Simulation summary

When a surface N atom (bonded to H and Si, and to Hf of the adsorbate; 0.1 Å above the adsorbate-free surface's top heavy atom; one of 2 alike) beside the adsorbed product of the step N-H* + N-Hf(NMe2)3* → (N)2Hf(NMe2)2* + HNMe2 (earlier: Hf(NMe2)4 binds at N-H and loses NMe2 as HNMe2) on β-Si3N4 (0001) facet functionalized with NH2 at 6.0/nm² and NH at 6.0/nm² (adsorption density 0.67 nm⁻²) is calculated with PBEsol ΔSCF on r²SCAN+rVV10 geometries (remark: its lab check passed, but had no case like this; the product may have lower forms), the EB(N 1s) (adsorbate-free surface E_vac = 0, calibrated to one experimental line) is 400.73 eV and the binding energy offset of the nitrogen 1s photoemission peak from the substrate's own peak is 0.18 eV.